Computed values

Bi2AlO5 in P21
functional: r²SCAN+rVV10
calculated band gap: 1.00 eV

TaMoCrC in P4mm
functional: r²SCAN
calculated band gap: 0.00 eV

CaZn3Fe8O16 in C2
functional: HSE
calculated band gap: 2.58 eV

MgSiO3 in Fmmm
functional: DD-RSH-CAM
calculated band gap: 9.56 eV
measured: MgSiO3 (enstatite, Pbca): band gap = 8.8 eV (300 K, normal-incidence specular reflectance)

Co5Al in P-62m
functional: r²SCAN
calculated band gap: 0.00 eV

Ni2HfO4 in P21/c
functional: r²SCAN+U
calculated band gap: 3.58 eV

CaMgRe2O6 in Pmc21
functional: HSE
calculated band gap: 2.58 eV

Be(SCN)2 in C2
functional: r²SCAN+rVV10
calculated band gap: 2.00 eV

Al2ZrS5 in I-4m2
functional: r²SCAN+rVV10
calculated band gap: 0.34 eV

Li2NiRh5B2 in P4/mbm
functional: r²SCAN
calculated band gap: 0.00 eV

La2I2Br in C2/m
functional: HSE
calculated band gap: 0.63 eV

Y2AgNiO5 in P21/c
functional: r²SCAN+U
calculated band gap: 0.23 eV

MgMnO2 in R-3m
functional: HSE
calculated band gap: 3.64 eV

TiW2O7 in C2/c
functional: HSE06+D3
calculated band gap: 0.00 eV

Zn2Ni2O3(O2) in R-3m
functional: r²SCAN+U
calculated band gap: 1.70 eV

PtTiF4 in P-1
functional: r²SCAN+U
calculated band gap: 0.00 eV